| Crystal | Space group | Theory | Elastic shear modulus [GPa] | Young's modulus of elasticity [GPa] |
|---|---|---|---|---|
| Ni3Sn-type MoRh3 | - | DFT-PBE | 135 | 348 |
| Pb2(BO3)Br | P321 | r²SCAN+rVV10 | 16 | 42 |
| L21 ScNi2Ga | - | DFT-PBE | 49.1 | 131 |
| LuCoTe | F-43m | DFT (r2SCAN) | 66 | 167 |
| dysprosium chromate | I41/amd, No. 141 | DFT-PBE | 46 | 124 |
| SrEuPt2P2 | P-3m1, No. 164 | DFT (r2SCAN) | 42 | 111 |
| UFe4P12 | Im-3, No. 204 | DFT (r2SCAN) | 132 | 314 |
| GdOsB2 | Pnma, No. 62 | DFT-PBE | 122.9 | 306 |
| Pt5Sn | Cmmm, No. 65 | DFT-PBE | 41.1 | 116 |
| Pr2Fe2O3S2 | I4/mmm, No. 139 | DFT (r2SCAN) | 49 | 125 |
| Y2CuGe6 | Amm2 | DFT (r2SCAN) | 52.3 | 131 |
| KCoO2 | P4/nmm, No. 129 | r²SCAN+U | 20 | 56 |
| EuTa2Os4Si2 | I4/mmm, No. 139 | DFT (r2SCAN) | 101 | 255 |
| IrIn2 | Fddd, No. 70 | DFT-PBE | 33.8 | 92 |
| VWRe2B4 | Pmm2, No. 25 | DFT (r2SCAN) | 183 | 467 |
| SrRu2O6 | P-31m, No. 162 | DFT (r2SCAN) | 43 | 113 |
| ScPtBi | F-43m, No. 216 | DFT (r2SCAN) | 48 | 126 |
| Co3Al3Cr2O12 | R-3, No. 148 | r²SCAN+U | 146.5 | 365 |
| Na2PdSb2 | Cmcm, No. 63 | r²SCAN+rVV10 | 12 | 30 |
| Ti2CdC | P63/mmc | DFT (r2SCAN) | 69 | 174 |
| Si5B2S | I-42m, No. 121 | DFT-PBE | 79 | 191 |
| ScBeSi | P-6m2, No. 187 | DFT (r2SCAN) | 93 | 215 |
| OsIrB2 | P-6m2, No. 187 | DFT (r2SCAN) | 128.4 | 343 |
| AsF5 | I4/m | r²SCAN+rVV10 | 21 | 51 |